When the Sc3Se (301) surface [Pnma, No. 62] is calculated with r²SCAN, the surface energy is 1.2 J/m².
When the (001) surface of Sr7In3N2 [Cmmm] is calculated with r²SCAN, the surface energy is 0.6 J/m².